compound & system & functional & remark & result \\
\hline
4H-carborundum & N$_{C}$–Be$_{Si}$ center, 4H polytype, charge -1, on the Si site with 4 C at 1.89 to 1.90 Å and the C site with 4 Si at 1.88 to 1.90 Å, atom: Be with 3 C at 1.85 to 1.86 Å and 1 N at 2.09 Å, part of the defect & DFT-r2SCAN & - & ground-state q$_{Bader}$(Be) 1.64 e \\
one Be interstitial in FSG (SiOF) with 7% F & charge +2, mean over cells' lowest sites & DFT-r2SCAN & the glass is a bond-switching model & Bader charge of Be 1.78 e; net spin moment 0.0 Bohr magnetons \\